DFT results

Calculations on technetium at the aluminum position in aluminum nitride (charge -1, spin 5/2, about C3v symmetry, nucleus: Al with 4 N at 1.84 to 1.90 Å, 3.15 Å from the atom with the most spin, mean of 3 alike) with r2SCAN on HSE06 geometries (remark: the isotropic part lacks core polarization) yield a ²⁷Al Fermi contact coupling A_iso of 3.96 MHz and a b(²⁷Al) = (A∥ − A_iso)/2 of 0.54 MHz.
With HSE06 hybrid DFT, we obtain for gallium at the aluminum position next to germanium at the aluminum position in corundum (alumina) (charge 0, spin 1/2, about C3 symmetry, nucleus: Al with 6 O at 1.84 to 1.98 Å, 2.85 Å from the atom with the most spin, mean of 3 alike) (remark: this charge is never the stable one; the isotropic part lacks core polarization) a ²⁷Al Fermi contact coupling A_iso of -4.27 MHz and a b(²⁷Al) = (A∥ − A_iso)/2 of 0.46 MHz.
Calculations on aluminum at the silicon position next to germanium at the silicon position in 4H-silicon carbide (4H polytype, charge 0, spin 1/2, on the hexagonal site of Si and the hexagonal site of Si, about C1 symmetry, nucleus: Al with 4 C at 1.96 to 2.01 Å, part of the defect, 2.01 Å from the atom with the most spin) with HSE06 hybrid DFT (remark: probably depends on the cell's size; the isotropic part lacks core polarization) yield a ²⁷Al Fermi contact coupling A_iso of -32.9 MHz and a b(²⁷Al) = (A∥ − A_iso)/2 of 7.59 MHz.
Calculations on aluminum at the zirconium position next to nitrogen at the oxygen position in monoclinic zirconia (charge +3, spin 1/2, on the O site with 3 Zr at a mean 2.09 Å, about C1 symmetry, nucleus: Al with 4 O at 1.81 to 1.89 Å and 1 N at 1.92 Å, part of the defect, 1.92 Å from the atom with the most spin) with PBEsol on HSE06 geometries (remark: the isotropic part lacks core polarization) yield a ²⁷Al Fermi contact coupling A_iso of 23.2 MHz and a b(²⁷Al) = (A∥ − A_iso)/2 of 3.85 MHz.
Calculations on aluminum at the indium position next to molybdenum at the indium position in bixbyite indium oxide (charge +2, spin 1/2, on the In site with 6 O at a mean 2.18 Å and the In site with 6 O at a mean 2.19 Å, about C1 symmetry, nucleus: Al with 5 O at 1.83 to 1.97 Å, part of the defect, 3.53 Å from the atom with the most spin) with r2SCAN on HSE06 geometries (remark: rough, as it's sensitive to the k-mesh; the isotropic part lacks core polarization) yield a ²⁷Al Fermi contact coupling A_iso of 4.06 MHz and a b(²⁷Al) = (A∥ − A_iso)/2 of 0.55 MHz.
Calculations on aluminum at the silicon position next to boron at the silicon position in sinoite (disilicon dinitride oxide) (charge 0, spin 1, about C1 symmetry, nucleus: Al with 1 O at 1.70 Å and 3 N at 1.81 to 1.93 Å, part of the defect, 1.93 Å from the atom with the most spin) with HSE06 hybrid DFT (remark: the isotropic part lacks core polarization) yield a ²⁷Al Fermi contact coupling A_iso of -12.4 MHz and a b(²⁷Al) = (A∥ − A_iso)/2 of 0.34 MHz.
Calculations on Al on Hf's site next to Ti on Hf's site in HfZrO4 [Pc] (polar orthorhombic phase, Hf and Zr in alternate (001) planes, charge 0, spin 1/2, about C1 symmetry, nucleus: Al with 6 O at 1.87 to 2.02 Å, part of the defect, 1.87 Å from the atom with the most spin) with HSE06 hybrid DFT (remark: a lower, rearranged state exists; the isotropic part lacks core polarization) yield a ²⁷Al Fermi contact coupling A_iso of -31.0 MHz and a b(²⁷Al) = (A∥ − A_iso)/2 of 1.23 MHz.
With HSE06 hybrid DFT, we obtain for aluminum at the boron position next to aluminum at the boron position in hexagonal boron nitride (at the measured lattice, charge +1, spin 1/2, about C2 symmetry, nucleus: Al with 4 N at 1.75 to 2.02 Å, part of the defect, 1.8 Å from the atom with the most spin, mean of 2 alike) (remark: the isotropic part lacks core polarization) a ²⁷Al Fermi contact coupling A_iso of -36.4 MHz and a b(²⁷Al) = (A∥ − A_iso)/2 of 2.98 MHz.